Relaxed structures from a DFT study of Ga on Si's site at the Si core of the 90° Shockley partial in SiC (F-43m)

They can include metastable forms and reference structures, such as a clean host or a free molecule. Learned potentials proposed many of the starting structures, and made any amorphous part.

The defect in the dipole's cell (C288GaSi287, charge +1), relaxed in r2SCAN:
576
Lattice="15.0888 -15.1411 0.0158 16.9147 15.1411 -0.0209 0 0 12.3218" pbc="T T T"
Si 17.455 -12.281 0.014
C 12.056 -10.419 0.011
C 17.395 -10.395 0.009
Si 13.836 -9.782 0.01
C 8.445 -7.883 0.018
C 13.825 -7.887 0.006
C 20.928 -5.376 0.004
Si 22.701 -4.782 0.02
Si 6.599 -4.678 0.014
C 22.755 -2.898 0.021
C 27.847 -2.918 0.007
C 6.447 -2.809 0.014
Si 2.876 -2.199 0.015
C 2.625 -0.306 0.034
Si 0.813 0.321 0.005
Si 6.057 0.417 0.03
C 27.269 2.156 0.005
Si 29.044 2.827 -0.005
C 18.148 4.732 -0.002
C 23.548 4.682 0.028
C 12.845 4.75 -0.001
Si 25.352 5.33 0.005
Si 14.623 5.373 -0.002
Si 19.949 5.355 0.003
C 9.34 7.242 -0.004
C 14.629 7.248 0.003
C 19.964 7.251 0.002
Si 11.104 7.854 0.017
Si 16.398 7.885 -0.002
Si 21.755 7.887 0.008
C 11.082 9.714 0.045
C 16.362 9.772 -0.004
C 21.73 9.783 -0.001
Si 12.828 10.355 0.004
Si 18.128 10.408 -0.006
C 18.031 12.298 -0.013
Si 14.472 12.906 -0.017
Si 23.544 2.757 0.064
Si 24.525 -2.322 0.169
C 25.058 -0.5 0.605
C 26.592 -0.494 1.316
Si 8.478 0.544 1.437
C 13.054 -12.938 1.547
C 14.739 -10.408 1.55
C 20.027 -10.353 1.536
Si 16.504 -9.77 1.549
C 11.133 -7.894 1.549
C 16.492 -7.885 1.545
C 21.775 -7.873 1.538
Si 12.931 -7.261 1.548
Si 23.545 -7.288 1.548
Si 18.26 -7.247 1.544
C 12.971 -5.358 1.546
C 18.294 -5.367 1.541
C 7.555 -5.297 1.549
Si 9.386 -4.683 1.53
Si 14.775 -4.736 1.543
Si 20.068 -4.749 1.543
C 20.151 -2.866 1.536
C 14.882 -2.84 1.541
Si 11.307 -2.212 1.528
Si 16.698 -2.209 1.534
C 22.171 -0.38 1.486
C 11.607 -0.298 1.532
C 16.927 -0.32 1.52
Si 13.473 0.344 1.531
Si 18.76 0.312 1.494
Si 30.176 0.31 1.512
C 3.26 2.235 1.538
C 13.621 2.221 1.531
C 18.954 2.199 1.524
C 8.411 2.345 1.514
Si 20.794 2.806 1.531
Si 4.97 2.926 1.528
Si 10.186 2.931 1.548
Si 15.42 2.853 1.533
C 15.485 4.734 1.538
C 20.844 4.709 1.541
C 26.244 4.664 1.539
C 10.207 4.775 1.534
Si 6.689 5.417 1.513
Si 11.98 5.376 1.544
Si 17.272 5.369 1.538
C 17.287 7.258 1.539
C 22.667 7.251 1.55
Si 13.745 7.87 1.546
Si 19.071 7.891 1.539
C 13.713 9.746 1.547
C 19.04 9.787 1.537
Si 15.463 10.393 1.536
Si 20.822 10.431 1.536
C 15.371 12.278 1.525
Si 17.11 12.928 1.526
C 16.892 14.82 1.52
Si 14.813 -12.297 1.552
Si 11.132 -9.809 1.553
Si 7.546 -7.23 1.559
C 23.543 -5.443 1.557
Si 25.293 -4.836 1.623
C 3.815 -2.808 1.568
C 9.49 -2.8 1.554
Si 21.926 -2.27 1.551
Si 26.967 -2.329 1.554
Si 5.605 -2.157 1.561
C 5.352 -0.248 1.609
Si 3.476 0.351 1.565
Si 26.27 2.726 1.552
Si 22.654 5.329 1.567
C 11.983 7.236 1.554
C 25.265 -2.995 1.714
C 24.383 2.107 1.656
Si 23.921 0.234 1.867
Si 8.613 -2.156 3.044
C 9.086 -0.29 2.966
C 29.282 -0.338 3.012
Si 21.34 0.27 3.015
Si 27.404 0.263 2.964
C 15.715 -12.927 3.091
Si 17.459 -12.283 3.097
C 12.052 -10.427 3.09
C 17.394 -10.4 3.089
Si 13.834 -9.787 3.088
Si 19.143 -9.751 3.087
C 8.444 -7.888 3.097
C 13.826 -7.891 3.086
C 19.131 -7.882 3.084
Si 15.608 -7.259 3.084
Si 20.892 -7.265 3.081
Si 10.243 -7.247 3.092
C 15.649 -5.368 3.081
C 20.904 -5.411 3.083
C 10.269 -5.332 3.087
Si 22.67 -4.842 3.09
Si 12.085 -4.717 3.087
Si 17.434 -4.735 3.08
Si 6.657 -4.646 3.093
C 22.678 -3.017 3.086
C 27.85 -2.904 3.102
C 12.18 -2.806 3.092
C 17.537 -2.847 3.074
C 6.653 -2.672 3.093
Si 2.864 -2.2 3.094
Si 14.022 -2.208 3.083
Si 19.328 -2.222 3.073
C 2.631 -0.305 3.091
C 14.245 -0.314 3.084
C 19.543 -0.334 3.051
Si 0.824 0.323 3.073
Si 16.088 0.325 3.067
Si 10.84 0.36 3.103
C 11.005 2.236 3.068
C 16.271 2.21 3.069
C 21.655 2.157 3.094
C 27.244 2.161 3.065
C 5.811 2.369 3.081
Si 18.082 2.842 3.068
Si 29.033 2.815 3.061
Si 12.783 2.86 3.08
Si 7.551 2.993 3.065
C 12.839 4.734 3.081
C 18.153 4.734 3.075
C 23.545 4.68 3.128
C 7.57 4.827 3.056
Si 25.352 5.325 3.087
Si 9.338 5.406 3.076
Si 14.616 5.365 3.08
Si 19.955 5.358 3.08
C 14.626 7.243 3.083
C 9.338 7.254 3.079
C 19.975 7.264 3.079
Si 11.107 7.85 3.101
Si 16.396 7.883 3.08
Si 21.773 7.904 3.085
C 11.092 9.699 3.127
C 16.36 9.769 3.077
C 21.764 9.829 3.077
Si 12.828 10.358 3.093
Si 18.125 10.406 3.075
C 18.024 12.296 3.069
Si 14.467 12.915 3.057
Si 5.993 0.522 3.216
Si 23.533 2.757 3.185
Si 24.359 -2.346 3.265
C 23.845 -0.513 3.73
Si 8.098 0.521 4.309
C 22.304 -0.5 4.401
C 26.736 -0.382 4.548
C 13.04 -12.942 4.624
Si 14.807 -12.303 4.63
C 14.735 -10.413 4.63
C 20.024 -10.355 4.637
Si 11.152 -9.79 4.632
Si 16.501 -9.774 4.629
C 11.146 -7.886 4.628
C 16.49 -7.888 4.625
C 21.775 -7.868 4.624
Si 12.938 -7.257 4.625
Si 18.257 -7.251 4.623
Si 23.545 -7.277 4.637
Si 7.546 -7.237 4.638
C 12.979 -5.358 4.62
C 18.289 -5.373 4.621
C 23.545 -5.426 4.642
C 7.553 -5.305 4.636
Si 20.062 -4.762 4.621
Si 9.372 -4.681 4.63
Si 14.78 -4.735 4.62
C 20.138 -2.889 4.616
C 3.813 -2.829 4.627
C 14.891 -2.842 4.615
C 9.408 -2.743 4.644
Si 21.909 -2.326 4.608
Si 26.961 -2.272 4.631
Si 5.584 -2.154 4.63
Si 11.299 -2.169 4.648
Si 16.7 -2.207 4.613
C 16.922 -0.318 4.604
Si 3.419 0.338 4.65
Si 13.424 0.339 4.641
Si 18.736 0.317 4.593
Si 30.155 0.307 4.572
C 3.25 2.231 4.628
C 13.629 2.219 4.615
C 18.941 2.205 4.611
C 8.428 2.331 4.568
Si 15.42 2.848 4.613
Si 20.773 2.821 4.617
Si 26.34 2.805 4.638
Si 4.964 2.921 4.635
Si 10.188 2.912 4.61
C 15.488 4.734 4.617
C 20.836 4.72 4.625
C 26.28 4.708 4.623
C 10.211 4.771 4.609
Si 22.647 5.34 4.648
Si 6.687 5.42 4.607
Si 11.981 5.375 4.626
Si 17.274 5.366 4.617
C 11.985 7.236 4.636
C 17.288 7.255 4.618
C 22.664 7.258 4.631
Si 13.748 7.869 4.626
Si 19.071 7.887 4.619
C 13.717 9.741 4.627
C 19.039 9.781 4.614
Si 15.464 10.396 4.616
Si 20.819 10.42 4.616
C 15.37 12.285 4.604
Si 17.111 12.93 4.605
C 16.894 14.823 4.587
Si 25.302 -4.824 4.682
C 25.279 -2.974 4.738
C 5.175 -0.281 4.686
C 11.567 -0.274 4.681
C 24.557 2.141 4.741
Si 24.99 0.259 4.953
C 7.815 -0.286 5.984
Si 21.513 0.262 6.044
Si 8.327 -2.151 6.108
Si 19.34 -2.219 6.147
C 14.293 -0.317 6.147
C 19.629 -0.336 6.094
C 29.365 -0.341 6.128
Si 16.092 0.324 6.141
Si 27.569 0.262 6.082
C 21.687 2.159 6.135
Si 7.576 2.947 6.12
C 7.573 4.799 6.134
Si 9.339 5.396 6.149
C 18.035 12.299 6.148
Si 14.472 12.907 6.144
C 15.709 -12.928 6.174
Si 17.453 -12.283 6.178
C 12.057 -10.423 6.173
C 17.393 -10.397 6.171
Si 13.837 -9.784 6.171
Si 19.141 -9.735 6.168
C 8.445 -7.884 6.179
C 13.828 -7.889 6.166
C 19.136 -7.864 6.165
Si 10.246 -7.251 6.167
Si 15.609 -7.257 6.165
Si 20.902 -7.244 6.164
C 15.65 -5.365 6.161
C 20.927 -5.374 6.165
C 10.279 -5.336 6.155
Si 22.701 -4.782 6.181
Si 6.605 -4.7 6.176
Si 12.096 -4.726 6.159
Si 17.435 -4.733 6.16
C 22.755 -2.898 6.182
C 27.846 -2.917 6.168
C 6.53 -2.805 6.173
C 12.204 -2.83 6.152
C 17.543 -2.843 6.153
Si 2.88 -2.199 6.177
Si 14.04 -2.204 6.154
C 2.626 -0.309 6.198
Si 0.814 0.321 6.168
Si 6.042 0.364 6.194
C 16.274 2.211 6.152
C 27.269 2.155 6.167
C 5.868 2.26 6.153
C 11.067 2.345 6.152
Si 18.079 2.845 6.151
Si 23.544 2.757 6.225
Si 29.045 2.824 6.156
Si 12.822 2.901 6.156
C 18.151 4.734 6.158
C 23.548 4.682 6.189
C 12.864 4.764 6.163
Si 25.352 5.328 6.166
Si 14.629 5.38 6.16
Si 19.95 5.356 6.164
C 9.338 7.246 6.157
C 14.636 7.255 6.164
C 19.967 7.254 6.163
Si 11.104 7.856 6.179
Si 16.402 7.889 6.16
Si 21.758 7.887 6.169
C 11.082 9.716 6.207
C 16.365 9.775 6.156
C 21.734 9.789 6.159
Si 12.829 10.357 6.165
Si 18.131 10.409 6.155
Si 24.525 -2.322 6.33
Si 10.908 0.5 6.291
C 25.058 -0.5 6.766
Si 8.809 0.511 7.342
C 26.592 -0.494 7.477
C 9.418 -2.73 7.606
C 22.17 -0.38 7.646
C 8.444 2.325 7.635
C 13.055 -12.939 7.71
Si 14.814 -12.298 7.714
C 14.739 -10.409 7.711
C 20.028 -10.362 7.695
Si 11.133 -9.812 7.713
Si 16.503 -9.771 7.711
C 11.136 -7.898 7.706
C 16.492 -7.884 7.706
C 21.773 -7.873 7.699
Si 12.933 -7.263 7.706
Si 23.544 -7.286 7.71
Si 7.548 -7.233 7.722
Si 18.26 -7.246 7.705
C 12.976 -5.362 7.7
C 18.294 -5.365 7.702
C 23.543 -5.442 7.718
C 7.556 -5.298 7.711
Si 9.376 -4.67 7.673
Si 14.778 -4.736 7.7
Si 20.067 -4.748 7.705
C 20.15 -2.865 7.697
C 3.83 -2.813 7.721
C 14.892 -2.84 7.695
Si 21.926 -2.269 7.712
Si 26.967 -2.329 7.715
Si 5.619 -2.151 7.742
Si 11.346 -2.165 7.676
Si 16.704 -2.205 7.691
C 11.763 -0.304 7.726
C 16.938 -0.317 7.675
Si 3.483 0.344 7.734
Si 13.505 0.327 7.7
Si 18.763 0.314 7.652
Si 30.178 0.31 7.675
C 3.259 2.229 7.699
C 13.646 2.218 7.694
C 18.957 2.201 7.685
Si 26.27 2.726 7.713
Si 20.795 2.807 7.692
Si 4.975 2.91 7.684
Si 15.426 2.852 7.694
Si 10.195 2.954 7.68
C 15.493 4.737 7.699
C 20.845 4.711 7.702
C 26.244 4.663 7.701
C 10.217 4.799 7.697
Si 22.655 5.329 7.728
Si 6.688 5.416 7.671
Si 11.988 5.386 7.701
Si 17.276 5.371 7.699
C 11.988 7.245 7.715
C 17.29 7.26 7.7
C 22.669 7.253 7.711
Si 13.749 7.876 7.706
Si 19.073 7.892 7.701
C 13.715 9.75 7.708
C 19.043 9.788 7.698
Si 15.465 10.396 7.697
Si 20.825 10.43 7.7
C 15.373 12.281 7.685
Si 17.112 12.929 7.686
C 16.897 14.82 7.685
Si 25.293 -4.835 7.785
C 5.342 -0.258 7.788
C 24.383 2.107 7.816
C 25.264 -2.994 7.875
Si 23.92 0.234 8.028
C 9.103 -0.272 9.072
Si 27.403 0.264 9.124
Si 13.834 -9.786 9.25
Si 19.145 -9.752 9.243
C 13.826 -7.891 9.246
C 19.131 -7.883 9.244
Si 15.608 -7.258 9.245
Si 20.893 -7.266 9.241
Si 10.243 -7.243 9.241
C 15.649 -5.367 9.241
C 20.904 -5.411 9.244
C 10.271 -5.326 9.223
Si 12.091 -4.721 9.236
Si 17.433 -4.734 9.241
C 22.677 -3.017 9.248
C 12.198 -2.819 9.231
C 17.537 -2.845 9.236
Si 14.039 -2.206 9.234
Si 19.328 -2.22 9.235
Si 8.628 -2.122 9.193
C 14.311 -0.316 9.247
C 19.544 -0.332 9.213
C 29.282 -0.338 9.173
Si 0.83 0.323 9.239
Si 10.873 0.349 9.21
Si 16.116 0.324 9.233
Si 21.34 0.271 9.177
C 11.014 2.238 9.212
C 16.281 2.212 9.233
C 27.244 2.161 9.226
C 5.821 2.355 9.235
Si 18.087 2.844 9.23
Si 29.033 2.815 9.223
Si 12.788 2.86 9.223
Si 7.566 2.969 9.172
C 12.844 4.736 9.239
C 18.156 4.736 9.237
C 7.574 4.816 9.203
Si 25.353 5.327 9.249
Si 9.337 5.409 9.229
Si 14.618 5.366 9.237
Si 19.957 5.36 9.242
C 14.628 7.245 9.243
C 9.338 7.257 9.242
C 19.977 7.265 9.241
Si 16.397 7.884 9.24
Si 21.774 7.906 9.248
C 16.361 9.77 9.237
C 21.767 9.831 9.24
Si 18.126 10.407 9.235
C 18.026 12.297 9.225
Si 14.467 12.916 9.217
C 15.717 -12.928 9.254
Si 17.462 -12.285 9.257
C 12.052 -10.427 9.251
C 17.395 -10.401 9.251
C 8.445 -7.886 9.259
Si 22.67 -4.842 9.251
Si 6.661 -4.638 9.261
C 27.85 -2.903 9.263
C 6.658 -2.67 9.263
Si 2.868 -2.201 9.253
C 2.641 -0.306 9.262
C 21.656 2.158 9.255
Si 23.533 2.758 9.346
C 23.545 4.681 9.29
Si 11.107 7.852 9.26
C 11.092 9.701 9.289
Si 12.828 10.36 9.254
Si 24.358 -2.346 9.427
Si 6.026 0.505 9.379
C 23.844 -0.512 9.891
Si 8.129 0.548 10.418
C 22.304 -0.5 10.563
C 9.494 -2.781 10.703
C 26.735 -0.382 10.709
Si 30.155 0.307 10.733
C 8.428 2.355 10.704
Si 10.174 2.917 10.727
C 16.893 14.823 10.748
C 13.04 -12.941 10.785
Si 14.808 -12.302 10.791
C 14.735 -10.412 10.791
C 20.028 -10.353 10.793
Si 11.151 -9.786 10.792
Si 16.501 -9.773 10.789
C 11.143 -7.88 10.785
C 16.489 -7.887 10.786
C 21.777 -7.873 10.783
Si 12.937 -7.256 10.785
Si 18.257 -7.251 10.783
Si 23.546 -7.278 10.797
Si 7.548 -7.228 10.801
C 12.977 -5.358 10.779
C 18.288 -5.373 10.782
C 23.545 -5.426 10.804
C 7.559 -5.295 10.798
Si 20.061 -4.762 10.782
Si 25.302 -4.824 10.843
Si 9.386 -4.67 10.774
Si 14.778 -4.735 10.781
C 20.136 -2.889 10.778
C 3.802 -2.825 10.781
C 14.889 -2.842 10.778
Si 21.908 -2.326 10.77
Si 26.961 -2.272 10.792
Si 5.581 -2.163 10.807
Si 11.312 -2.209 10.776
Si 16.701 -2.207 10.777
C 11.609 -0.301 10.787
C 16.933 -0.318 10.777
Si 3.438 0.341 10.82
Si 13.484 0.339 10.772
Si 18.742 0.317 10.76
C 3.258 2.232 10.789
C 13.626 2.219 10.773
C 18.944 2.206 10.775
Si 20.775 2.821 10.78
Si 26.34 2.806 10.799
Si 4.971 2.925 10.78
Si 15.424 2.851 10.771
C 15.487 4.734 10.778
C 20.838 4.721 10.787
C 26.28 4.709 10.784
C 10.213 4.771 10.766
Si 22.648 5.342 10.81
Si 6.693 5.413 10.755
Si 11.979 5.376 10.776
Si 17.274 5.367 10.777
C 11.986 7.236 10.796
C 17.287 7.255 10.779
C 22.666 7.26 10.793
Si 13.747 7.869 10.784
Si 19.071 7.887 10.781
C 13.717 9.74 10.787
C 19.038 9.781 10.775
Si 15.463 10.396 10.776
Si 20.818 10.423 10.778
C 15.371 12.285 10.763
Si 17.112 12.93 10.764
C 25.279 -2.974 10.899
C 5.213 -0.278 10.864
C 24.557 2.141 10.902
Si 24.989 0.259 11.114
C 7.978 -0.162 12.192
Si 21.514 0.262 12.207
Si 27.568 0.262 12.243
C 15.711 -12.927 12.334
Si 19.143 -9.734 12.325
C 19.136 -7.864 12.324
Si 15.608 -7.256 12.327
Si 10.244 -7.246 12.327
Si 20.904 -7.246 12.323
C 15.647 -5.365 12.324
C 10.279 -5.338 12.315
Si 12.093 -4.729 12.321
Si 17.434 -4.734 12.322
C 12.199 -2.83 12.317
C 17.54 -2.844 12.318
Ga 8.374 -2.177 12.28
Si 14.032 -2.214 12.318
Si 19.339 -2.219 12.31
C 14.275 -0.318 12.317
C 19.631 -0.337 12.26
C 29.363 -0.342 12.288
Si 16.093 0.322 12.309
Si 11.082 0.493 12.311
C 16.267 2.21 12.315
C 21.687 2.159 12.297
C 5.864 2.287 12.315
C 11.009 2.299 12.303
Si 18.078 2.844 12.312
Si 12.814 2.893 12.31
Si 7.576 2.956 12.261
C 7.576 4.801 12.295
Si 9.34 5.393 12.305
